First-principles data

otherwise hydrogen-terminated Si(001) 2x1 surface with rebonded SB-type steps, reaction SiH3CH3(g) → SiH2CH3* + H* (dissociative adsorption) at the two atoms of the upper terrace's last dimer (bare Si and bare Si), slab model with a 4.73 nm² lateral cell
functional: r2SCAN+rVV10
remark: not checked against measurements
adsorption energy before reaction (negative if bound): -0.33 eV
product energy referenced to the separated reactants: -2.29 eV

GaN(11-20) clean surface, reaction SiH4(g) → SiH3* + H* (dissociative adsorption; SiH3 goes to the N atom and H to the Ga atom) at two bonded surface atoms (bare Ga and bare N), slab model with a 1.14 nm² lateral cell
functional: r2SCAN+rVV10
remark: not checked against measurements
adsorption energy before reaction (negative if bound): -0.70 eV
product energy referenced to the separated reactants: -1.91 eV

pristine Cu(100) surface, etch step CF4(g) → CF3 (on 1 Cu) + F (on 2 Cu) (CF4 breaking its C-F bond), periodic surface cell, 1.01 nm² in area
functional: rev-vdW-DF2//r2SCAN+rVV10
remark: not checked against measurements
adsorption energy before reaction (negative if bound): -0.11 eV
energy of reaction, separated reactants to product: -0.11 eV

otherwise unpassivated GaAs(110) surface, reaction PH3(g) + CH3* → PH2* + CH4(g) (exchange with a surface group; the molecule's H atom bonds to the surface group's C atom, and the rest of the molecule stays on the surface) at a surface Ga atom, H* on an As next to the site, 1.35 nm² cell
functional: r2SCAN+rVV10
remark: not checked against measurements
adsorption energy before reaction (negative if bound): -0.90 eV
reaction energy with both reactants and products at infinite separation: -0.71 eV
ΔE_rxn from the separated reactants to the adsorbed products, prior to desorption: -0.94 eV
desorption energy of the gas-phase product: 0.23 eV

2×1-reconstructed Ge(001), otherwise H-terminated, reaction BH3(g) → BH2* + H* (dissociative adsorption) at the two atoms of one dimer (bare Ge and bare Ge), slab model with a 2.56 nm² lateral cell
functional: RPBE//r2SCAN+rVV10
remark: not checked against measurements
adsorption energy before reaction (negative if bound): -0.94 eV

anatase TiO2(001) with 4.7 terminal OH groups per nm², hydroxylated, etch step HCl(g) → Cl (on 1 Ti) + H (on 1 O) (HCl splitting its H-Cl bond, starting over Ti and O), periodic surface cell, 1.28 nm² in area
functional: RPBE//r2SCAN+rVV10
remark: not checked against measurements
adsorption energy before reaction (negative if bound): 0.07 eV
energy of reaction, separated reactants to product: 0.24 eV

hydroxylated monoclinic HfO2(-111), with 2.3 terminal OH and 2.3 bridging OH per nm², reaction O-Hf(OMe)3* + H2O → O-Hf(OH)(OMe)2* + MeOH (co-reactant's ligand exchange; following O-H* + Hf(OMe)4 → O-Hf(OMe)3* + MeOH; the grafted Hf is bonded to two O of the surface), 1.31 nm² cell
functional: rev-vdW-DF2//r2SCAN+rVV10
remark: not checked against measurements
adsorption energy before reaction (negative if bound): -1.17 eV
reaction energy with both reactants and products at infinite separation: 0.14 eV
ΔE_rxn from the separated reactants to the adsorbed products, prior to desorption: -0.41 eV
desorption energy of the gas-phase product: 0.55 eV

α-Al2O3(0001), hydroxylated, 15.3 bridging OH groups/nm², reaction O-AlMe(OiPr)* + H2O → O-Al(OH)(OiPr)* + CH4 (co-reactant's ligand exchange; following O-H* + AlMe2(OiPr) → O-AlMe(OiPr)* + CH4; the grafted Al is bonded to one O and one OH of the surface), slab model with a 1.37 nm² lateral cell
functional: RPBE//r2SCAN+rVV10
remark: not checked against measurements
adsorption energy before reaction (negative if bound): -0.23 eV
reaction energy with both reactants and products at infinite separation: -1.45 eV
ΔE_rxn from the separated reactants to the adsorbed products, prior to desorption: -1.37 eV
desorption energy of the gas-phase product: -0.09 eV

Si(001)-(2×1) with H on the surrounding sites and one subsurface Ga atom right under the reaction site, reaction B2H6(g) → BH3* + BH3(g) (dissociative adsorption) at the two atoms of one dimer (bare Si and bare Si), slab model with a 2.36 nm² lateral cell
functional: HSE06-D3(BJ)//r2SCAN+rVV10
remark: not checked against measurements
adsorption energy before reaction (negative if bound): -0.36 eV
reaction energy with both reactants and products at infinite separation: 1.30 eV
E_rxn at the most stable site found (separated products vs. separated reactants): 0.48 eV

H-covered Si0.5Ge0.5(100) surface (2×1, 1 H on each dimer atom), etch step (*Ge)2Si(OH)2 + H2O(g) → (*Ge)Si(OH)3 + *GeH (H2O breaking the Si-Ge back bond; once the site has reacted with 1 H2O), site: Si, initial bonds: O 1.64 Å, O 1.65 Å, Ge 2.38 Å, Ge 2.39 Å, bond broken: 2.38 Å, cell area: 1.22 nm²
functional: RPBE//r2SCAN+rVV10
remark: not checked against measurements; one random arrangement of the alloy
reactant adsorption energy (negative if bound): -0.21 eV
relative energy of the product (separated reactants = 0): -0.23 eV

(101) face of α-cristobalite (SiO2) bearing 4.9 NH2 per square nanometre, reaction N-H* + SiCl4 → N-SiCl3* + HCl (first ligand exchange), simulation box cross-sectional area: 1.63 nm2
functional: HSE06-D3(BJ)//r2SCAN+rVV10 with a ωB97M-V cluster correction
remark: not checked against measurements; the surface is metastable, as it has a lower form
reactant adsorption energy (negative if bound): -0.49 eV
E_rxn (non-interacting reactants to non-interacting products): -0.24 eV
energy of the adsorbed products relative to the separated reactants, prior to desorption: -0.41 eV
E_des of the gas-phase product: 0.17 eV

2×1-reconstructed clean Ge(001), reaction Si2H6(g) → Si2H5* + H* (dissociative adsorption; Si2H5 goes to the Ge atom and H to the Ga atom) at the two atoms of one dimer (bare Ge and bare Ga), slab model with a 2.56 nm² lateral cell
functional: RPBE//r2SCAN+rVV10
remark: not checked against measurements
adsorption energy before reaction (negative if bound): 0.26 eV
product energy referenced to the separated reactants: -0.28 eV